{"compound": "karrooite (Ti2MgO5)", "system": "Ga dopant on a Mg site, dopant: Ga, 16.7%", "method": "DFT-PBEsol", "remark": "doubtful: the moment doesn't fit the electron count, so bands are partly filled on this k-mesh", "total magnetic moment per cell [μ_B]": 0.709, "maximum site-projected spin moment [μ_B]": 0.061}
{"compound": "Mg2CdZn5O8", "space_group": "P3m1", "system": "neutral Zn vacancy (site 2 of 5), 64-atom cell", "method": "DFT-r2SCAN", "total magnetic moment per cell [μ_B]": 1.984, "maximum site-projected spin moment [μ_B]": 0.437}